{"formula": "monoclinic Ba₈RhAu₂Sb", "sg": "P2/m, No. 10", "xc": "r2SCAN meta-GGA", "formation energy [eV per atom]": -0.56}
{"formula": "orthorhombic Y₂CoNiSi₄", "sg": "Amm2, No. 38", "xc": "r2SCAN meta-GGA", "electrons per atom (filled shells, Si 3p)": 2.9, "band centre from the Fermi level (filled shells, Si 3p) [eV]": -3.71}
{"formula": "rhombohedral Na₂PbHf₃O₈", "sg": "R3m, No. 160", "xc": "r2SCAN meta-GGA", "electron density of states mass [m_e]": 3.0, "effective density of conduction states at 300 K [per cm³]": 1.3e+20, "distance to the next conduction band [eV]": 0.00, "hole mass [m_e]": 1.4, "hole density of states mass [m_e]": 4.2, "effective density of valence states at 300 K [per cm³]": 2.1e+20}
{"formula": "monoclinic Ca₂IrSb₂", "sg": "C2/m, No. 12", "xc": "r²SCAN+rVV10", "wavelength (dip in reflectance) [nm]": 630, "reflectance (dip in reflectance) [%]": 36}
{"formula": "monoclinic SrP₂S₆", "sg": "C2/c, No. 15", "xc": "r²SCAN+rVV10", "electron effective mass [electron masses]": 2.00}
{"formula": "Pd3Au2In4", "sg": "C2/m", "xc": "r2SCAN meta-GGA", "colour CIELAB (L*)": 84, "colour CIELAB (a*)": 1, "colour CIELAB (b*)": 7, "colour CIELAB (C*)": 8}
{"formula": "monoclinic Pd₅Pt₂In₂", "sg": "C2/m, No. 12", "xc": "r2SCAN meta-GGA", "colour CIELAB (L*)": 81, "colour CIELAB (a*)": 1, "colour CIELAB (b*)": 4, "colour CIELAB (C*)": 4}
{"formula": "tetragonal Hf₄AgIn₃", "sg": "I4/mmm, No. 139", "xc": "r2SCAN meta-GGA", "nearest neighbours (Hf–Ag) [Å]": 3.06, "nearest neighbours (Hf–In) [Å]": 3.06, "nearest neighbours (In–In) [Å]": 3.09}
{"formula": "rhombohedral KBe₂MoF₈", "sg": "R3̄, No. 148", "xc": "r²SCAN+U", "calculated band gap [eV]": 5.11}
{"formula": "orthorhombic MnCu₆Sn", "sg": "Amm2, No. 38", "xc": "r2SCAN meta-GGA", "nearest neighbours (Cu–Cu) [Å]": 2.49, "nearest neighbours (Cu–Sn) [Å]": 2.59, "nearest neighbours (Mn–Cu) [Å]": 2.61}
{"formula": "orthorhombic K₂TlCuCl₄", "sg": "Cmcm, No. 63", "xc": "r²SCAN+rVV10", "band centre from the valence band top (filled shells, Cu 3d) [eV]": -0.54, "electrons per atom (filled shells, Cl 3p)": 5.7, "band centre from the valence band top (filled shells, Cl 3p) [eV]": -3.31}
{"formula": "trigonal PtAu₂Zn₇", "sg": "P3m1, No. 156", "xc": "r2SCAN meta-GGA", "width of hyperbolic range [eV]": 0.00, "mean interband ε2 from 800 to 2500 nm": 50}
{"formula": "monoclinic Y₂Mn₄Zn₃C₃", "sg": "C2/c, No. 15", "xc": "r2SCAN meta-GGA", "volume [Å³ per atom]": 13.7}
{"formula": "orthorhombic FrCoAlF₆", "sg": "Imma, No. 74", "xc": "r²SCAN+U", "volume [Å³ per atom]": 14.8}
{"formula": "monoclinic Ag₂IF·H₂O", "sg": "P2₁, No. 4", "xc": "HSE06 hybrid DFT", "calculated band gap [eV]": 2.24}
{"formula": "orthorhombic Li₂Ba₃Si₂", "sg": "Pbcm, No. 57", "xc": "r2SCAN meta-GGA", "electron mass (along c) [m_e]": 0.59, "electron mass (along a) [m_e]": 0.75, "electron mass (along b) [m_e]": 1.3}